Computed values

Task: estimate the ωB97X-D3(BJ) result for the gas-phase silylation Al(CH3)2Cl + Si2Cl6 → Al(SiCl3)(CH3)Cl + SiCl3CH3.
Answer: new Al–Si bond length in the first product 2.43 Å, Mayer bond order of the new Al-Si bond in the first product 0.83, Hirshfeld partial charge on the Al atom of the first product 0.49 e, length of the newly formed Si–C bond in the second product 1.84 Å, BO_Mayer(Si–C) of the new bond in product 2 1.18 and q(Si) (Hirshfeld, second product) 0.36 e